Computed values

Crystal, Symmetry, Case, Theory, Result
Cu3AsS3Se, I-42m, random alloy, DFT-r2SCAN, mean nearest-neighbor Cu–S bond distance 2.28 angstrom; mean nearest-neighbor Cu–Se bond distance 2.40 angstrom; mean nearest-neighbor As–S bond distance 2.28 angstrom; mean nearest-neighbor As–Se bond distance 2.40 angstrom
Sc₀.₇₅Ta₀.₂₅B₂, "P6/mmm, #191", randomly mixed alloy, DFT-r2SCAN, mean nearest-neighbor Ta–B bond distance 2.48 angstrom; mean nearest-neighbor Sc–B bond distance 2.50 angstrom
Ru₀.₇₅V₀.₂₅O₂, "P4₂/mnm, #136", randomly mixed alloy, r2SCAN+U, mean nearest-neighbor V–O bond distance 1.94 angstrom; mean nearest-neighbor Ru–O bond distance 1.97 angstrom
Rh₀.₇₄₆Au₀.₂₅₄, "Fm3̄m, #225", randomly mixed alloy, DFT-r2SCAN, mean nearest-neighbour Au–Au distance 2.78 angstrom; mean nearest-neighbor Au–Rh bond distance 2.78 angstrom; mean nearest-neighbour Rh–Rh distance 2.72 angstrom
SnTe₀.₁Se₀.₉, "Pnma, #62", randomly mixed alloy, r2SCAN+rVV10, mean nearest-neighbor Sn–Se bond distance 2.77 angstrom; mean nearest-neighbor Sn–Te bond distance 2.95 angstrom
ZnSnSbP, "I4̄2d, #122", randomly mixed alloy, r2SCAN+rVV10, mean nearest-neighbor Zn–Sb bond distance 2.61 angstrom; mean nearest-neighbor Zn–P bond distance 2.40 angstrom; mean nearest-neighbor Sn–Sb bond distance 2.79 angstrom; mean nearest-neighbor Sn–P bond distance 2.56 angstrom
CdS0.9Te0.1, P63mc, random alloy, r2SCAN+rVV10, mean nearest-neighbor Cd–S bond distance 2.54 angstrom; mean nearest-neighbor Cd–Te bond distance 2.78 angstrom
NiRh₀.₅Mn₀.₅F₆, "R3̄, #148", randomly mixed alloy, r2SCAN+U, mean nearest-neighbor Mn–F bond distance 1.82 angstrom; mean nearest-neighbor Rh–F bond distance 1.92 angstrom
HgTe₀.₈₈₁S₀.₁₁₉, "P3₂21, #154", randomly mixed alloy, r2SCAN+rVV10, mean nearest-neighbor Hg–S bond distance 2.44 angstrom; mean nearest-neighbor Hg–Te bond distance 2.72 angstrom
Cu₂Cd₀.₃₇₅Zn₀.₆₂₅GeS₄, "Pmn2₁, #31", randomly mixed alloy, DFT-r2SCAN, mean nearest-neighbor Cd–S bond distance 2.53 angstrom; mean nearest-neighbor Zn–S bond distance 2.36 angstrom
Nb0.25Cr0.75, Im-3m, random alloy, DFT-r2SCAN, mean nearest-neighbour Nb–Nb distance 2.71 angstrom; mean nearest-neighbor Nb–Cr bond distance 2.68 angstrom; mean nearest-neighbour Cr–Cr distance 2.63 angstrom
Mn₀.₈₃₃Ni₂.₁₆₇V₂O₈, "Cmce, #64", randomly mixed alloy, r2SCAN+U, mean nearest-neighbor Ni–O bond distance 2.07 angstrom; mean nearest-neighbor Mn–O bond distance 2.14 angstrom
NiZn₀.₅Al₀.₅, "Pm3̄m, #221", randomly mixed alloy, DFT-r2SCAN, mean nearest-neighbor Ni–Al bond distance 2.47 angstrom; mean nearest-neighbor Ni–Zn bond distance 2.48 angstrom
SrN₁.₅O₀.₅, "I4/mmm, #139", randomly mixed alloy, DFT-r2SCAN, mean nearest-neighbour O–O distance 1.50 angstrom; mean nearest-neighbor O–N bond distance 1.46 angstrom; mean nearest-neighbour N–N distance 1.21 angstrom
Zn₀.₆₂₂Mg₀.₃₇₈Te, "F4̄3m, #216", randomly mixed alloy, r2SCAN+rVV10, mean nearest-neighbor Mg–Te bond distance 2.77 angstrom; mean nearest-neighbor Zn–Te bond distance 2.65 angstrom
Gd1.25La0.75CuO4, I4/mmm, random alloy, DFT-r2SCAN, mean nearest-neighbor Gd–O bond distance 2.28 angstrom; mean nearest-neighbor La–O bond distance 2.37 angstrom
ZnGe₀.₆₂₅Si₀.₃₇₅N₂, "Pna2₁, #33", randomly mixed alloy, DFT-r2SCAN, mean nearest-neighbor Si–N bond distance 1.76 angstrom; mean nearest-neighbor Ge–N bond distance 1.85 angstrom
YNb0.65Ta0.35O4, C2/c, random alloy, DFT-r2SCAN, mean nearest-neighbor Nb–O bond distance 1.89 angstrom; mean nearest-neighbor Ta–O bond distance 1.90 angstrom
Pt₀.₀₅Mo₀.₉₅S₂, "R3m, #160", randomly mixed alloy, r2SCAN+rVV10, mean nearest-neighbor Mo–S bond distance 2.41 angstrom; mean nearest-neighbor Pt–S bond distance 2.53 angstrom
GaP₀.₂₄₄Sb₀.₇₅₆, "F4̄3m, #216", randomly mixed alloy, r2SCAN+rVV10, mean nearest-neighbor Ga–Sb bond distance 2.63 angstrom; mean nearest-neighbor Ga–P bond distance 2.41 angstrom
Mo₃Si₀.₇₅Ga₀.₂₅, "Pm3̄n, #223", randomly mixed alloy, DFT-r2SCAN, mean nearest-neighbor Mo–Si bond distance 2.73 angstrom; mean nearest-neighbor Mo–Ga bond distance 2.75 angstrom
SrGdYO₄, "Pnma, #62", randomly mixed alloy, DFT-r2SCAN, mean nearest-neighbor Gd–O bond distance 2.33 angstrom; mean nearest-neighbor Y–O bond distance 2.29 angstrom
YMg0.233Au0.767, Pm-3m, random alloy, DFT-r2SCAN, mean nearest-neighbor Y–Mg bond distance 3.22 angstrom; mean nearest-neighbor Y–Au bond distance 3.13 angstrom
AgGa₀.₃₇₅Al₀.₆₂₅Se₂, "I4̄2d, #122", randomly mixed alloy, DFT-r2SCAN, mean nearest-neighbor Al–Se bond distance 2.40 angstrom; mean nearest-neighbor Ga–Se bond distance 2.42 angstrom
Tb₀.₇₅Lu₀.₂₅VO₄, "I4₁/amd, #141", randomly mixed alloy, DFT-r2SCAN, mean nearest-neighbor Lu–O bond distance 2.34 angstrom; mean nearest-neighbor Tb–O bond distance 2.37 angstrom
Sr₂Co₀.₇₅Ca₀.₂₅WO₆, "P1̄, #2", randomly mixed alloy, r2SCAN+U, mean nearest-neighbor Co–O bond distance 2.11 angstrom; mean nearest-neighbor Ca–O bond distance 2.24 angstrom
RuHf₀.₅Si₀.₅, "Pm3̄m, #221", randomly mixed alloy, DFT-r2SCAN, mean nearest-neighbor Ru–Si bond distance 2.63 angstrom; mean nearest-neighbor Ru–Hf bond distance 2.71 angstrom
LaAl₀.₇₅Cu₀.₂₅O₃, "R3̄c, #167", randomly mixed alloy, DFT-r2SCAN, mean nearest-neighbor Cu–O bond distance 1.96 angstrom; mean nearest-neighbor Al–O bond distance 1.91 angstrom
LaV0.625Ti0.375O3, P21/c, random alloy, r2SCAN+U, mean nearest-neighbor V–O bond distance 2.05 angstrom; mean nearest-neighbor Ti–O bond distance 1.98 angstrom
Cr₀.₂₆₇Zn₀.₇₃₃Te, "F4̄3m, #216", randomly mixed alloy, r2SCAN+rVV10, mean nearest-neighbor Zn–Te bond distance 2.64 angstrom; mean nearest-neighbor Cr–Te bond distance 2.69 angstrom
BaRh₀.₇₅Ir₀.₂₅In₂, "Cmcm, #63", randomly mixed alloy, DFT-r2SCAN, mean nearest-neighbor Ba–Ir bond distance 3.10 angstrom; mean nearest-neighbor Ba–Rh bond distance 3.06 angstrom; mean nearest-neighbor Ir–In bond distance 2.80 angstrom; mean nearest-neighbor Rh–In bond distance 2.80 angstrom
LuMn₀.₅Ni₀.₅O₃, "Pnma, #62", randomly mixed alloy, r2SCAN+U, mean nearest-neighbor Ni–O bond distance 2.04 angstrom; mean nearest-neighbor Mn–O bond distance 1.92 angstrom